DFT results

Compound & Symmetry & Case & Method & Remark & Heat of solution from its element [eV] \\
\hline
Ti3Sb & Pm-3n & dilute Ni solute & r2SCAN & it replaces Sb; with a chemical potential of -1.78 eV for the replaced atom & -0.12 \\